First-principles data

[DFT-PBEsol] KTlPdClBr3 [Pm, #6]: bulk elastic modulus = 14 GPa
[OFR2] HfFeIrIn [F-43m, #216], +1.2% equibiaxial strain in (110): density of states within about 0.2 eV of the Fermi energy = 0.237 states/eV per atom, average Fermi velocity = 2.221 10⁵ m/s, energy difference ΔE with respect to the unstrained lattice = 4.949 meV atom⁻¹, ⟨σ∥⟩ (tension positive) = 4.317 GPa